First-principles data

glassy InGaZnO4, O atom (bonded to 1 In, 1 Ga and 2 Zn; 2.68 Å from the defect) at interstitial H (charge +1; as a hydroxyl; nearest metals Ga at 2.3 Å, Zn at 2.6 Å, In at 2.8 Å, In at 2.9 Å and In at 3.0 Å) by r²SCAN (remark: such values missed their lab check; a learned potential made the glass; includes a lasting rearrangement of the glass) => ¹⁷O quadrupole coupling C_Q (eQV_zz/h) 3.37 MHz, quadrupole asymmetry parameter η 0.37
amorphous In-Ga oxide (In:Ga = 1:1), O atom (of a hydroxyl; neighbours Ga at 1.89 Å (which has 4 O), In at 2.28 Å (6 O); H at 0.971 Å; 0.97 Å from the defect) at an O vacancy holding two H (charge +2; as one H on metal and a hydroxyl; the missing O was bonded to 1 In and 2 Ga; nearest metals Ga at 1.8 Å, Ga at 1.9 Å, In at 2.4 Å, Ga at 3.4 Å and In at 3.8 Å) by LAK on r²SCAN geometries (remark: such values missed their lab check; a learned potential made the glass) => ¹⁷O quadrupole coupling C_Q (eQV_zz/h) -7.56 MHz, quadrupole asymmetry parameter η 0.66
amorphous ternary oxide containing indium and gallium in a mole ratio of 2 to 1, O atom (bonded to 2 In and 1 Ga; 3.18 Å from the defect) at an O vacancy holding one H (charge +1; as H on metal; the missing O was bonded to 2 In and 1 Ga; nearest metals In at 2.0 Å, In at 2.1 Å, Ga at 2.8 Å, In at 3.1 Å and Ga at 3.2 Å) by LAK on r²SCAN geometries (remark: such values missed their lab check; a learned potential made the glass; includes a lasting rearrangement of the glass) => ¹⁷O quadrupole coupling C_Q (eQV_zz/h) 3.39 MHz
amorphous mixed oxide of indium, gallium and zinc in the atomic proportions 10:1:1, O atom (bonded to 2 In and 1 Zn; 3.00 Å from the defect) at interstitial H (charge -1; as a hydroxyl; nearest metals Zn at 2.3 Å, Ga at 2.4 Å, In at 2.6 Å, In at 2.6 Å and In at 2.9 Å) by r²SCAN (remark: such values missed their lab check; a learned potential made the glass; it may ionize in a larger cell; metals trap two of the electrons, and in HSE06 such forms are almost never as stable as charge +1; includes a lasting rearrangement of the glass) => ¹⁷O quadrupole coupling C_Q (eQV_zz/h) 4.95 MHz, quadrupole asymmetry parameter η 0.22
amorphous ternary oxide containing gallium and zinc in a mole ratio of 1 to 2, O atom (bonded to 1 Ga and 3 Zn; 2.86 Å from the defect) at an O vacancy (charge 0; the missing O was bonded to 1 Ga and 2 Zn; nearest metals Ga at 1.5 Å, Zn at 1.6 Å, Zn at 2.0 Å, Ga at 3.1 Å and Zn at 3.6 Å) by LAK on r²SCAN geometries (remark: such values missed their lab check; a learned potential made the glass) => ¹⁷O quadrupole coupling C_Q (eQV_zz/h) -2.08 MHz
amorphous mixed oxide of indium, gallium and zinc in the atomic proportions 1:3:2, O atom (bonded to 1 In and 2 Ga; 2.97 Å from the defect) at an O vacancy holding one H (charge +1; as H on metal; the missing O was bonded to 1 In, 1 Ga and 2 Zn; nearest metals Ga at 1.7 Å, Zn at 2.1 Å, Zn at 2.3 Å, In at 2.8 Å and Ga at 3.5 Å) by r²SCAN (remark: such values missed their lab check; a learned potential made the glass) => ¹⁷O quadrupole coupling C_Q (eQV_zz/h) 5.43 MHz, quadrupole asymmetry parameter η 0.46
amorphous mixed oxide of indium, gallium and zinc in the atomic proportions 4:2:3, O atom (bonded to 3 In; 3.09 Å from the defect) at interstitial H (charge -1; as H on metal; nearest metals Zn at 1.6 Å, In at 1.9 Å, In at 2.4 Å, In at 3.1 Å and In at 3.2 Å) by LAK on r²SCAN geometries (remark: such values missed their lab check; a learned potential made the glass; usually not the lowest form at this charge; includes a lasting rearrangement of the glass) => ¹⁷O quadrupole coupling C_Q (eQV_zz/h) 3.34 MHz
amorphous mixed oxide of indium, gallium and zinc in the atomic proportions 3:1:1, O atom (bonded to 2 In, 1 Ga and 1 Zn; 3.28 Å from the defect) at interstitial H (charge -1; as H on metal; nearest metals Zn at 1.7 Å, In at 1.9 Å, In at 3.0 Å, In at 3.3 Å and Ga at 3.4 Å) by r²SCAN (remark: such values missed their lab check; a learned potential made the glass; usually not the lowest form at this charge) => ¹⁷O quadrupole coupling C_Q (eQV_zz/h) -2.20 MHz, quadrupole asymmetry parameter η 0.58
amorphous ternary oxide containing indium and zinc in a mole ratio of 1 to 1, O atom (bonded to 1 In and 3 Zn; 3.43 Å from the defect) at interstitial H (charge -1; as a hydroxyl; nearest metals Zn at 2.5 Å, Zn at 2.6 Å, Zn at 2.7 Å, In at 2.8 Å and Zn at 3.0 Å) by r²SCAN (remark: such values missed their lab check; a learned potential made the glass; it may ionize in a larger cell; metals trap two of the electrons, and in HSE06 such forms are almost never as stable as charge +1; includes a lasting rearrangement of the glass) => ¹⁷O quadrupole coupling C_Q (eQV_zz/h) -1.04 MHz, quadrupole asymmetry parameter η 0.73
amorphous ternary oxide containing indium and zinc in a mole ratio of 1 to 2, O atom (bonded to 1 In and 3 Zn; 3.19 Å from the defect) at interstitial H (charge -1; as a hydroxyl; nearest metals In at 2.6 Å, Zn at 2.7 Å, In at 2.8 Å, Zn at 2.8 Å and Zn at 2.9 Å) by LAK on r²SCAN geometries (remark: such values missed their lab check; a learned potential made the glass; metals trap two of the electrons, and in HSE06 such forms are almost never as stable as charge +1; includes a lasting rearrangement of the glass) => ¹⁷O quadrupole coupling C_Q (eQV_zz/h) -2.23 MHz
amorphous In-Ga-Zn oxide (In:Ga:Zn = 2:1:1), O atom (bonded to 2 In and 2 Zn; 3.37 Å from the defect) at interstitial H (charge -1; as H on metal; nearest metals Ga at 1.8 Å, In at 2.1 Å, Zn at 2.6 Å, Zn at 2.7 Å and In at 3.0 Å) by r²SCAN (remark: such values missed their lab check; a learned potential made the glass; usually not the lowest form at this charge) => ¹⁷O quadrupole coupling C_Q (eQV_zz/h) 2.26 MHz, quadrupole asymmetry parameter η 0.71
amorphous ternary oxide containing indium and zinc in a mole ratio of 1 to 3, O atom (bonded to 2 In and 2 Zn; 3.41 Å from the defect) at an O vacancy (charge 0; the missing O was bonded to 1 In and 3 Zn; nearest metals Zn at 1.7 Å, Zn at 1.9 Å, In at 2.2 Å, Zn at 2.4 Å and Zn at 3.1 Å) by HSE06 on r²SCAN geometries (remark: such values missed their lab check; a learned potential made the glass; it may ionize in a larger cell) => ¹⁷O quadrupole coupling C_Q (eQV_zz/h) 0.86 MHz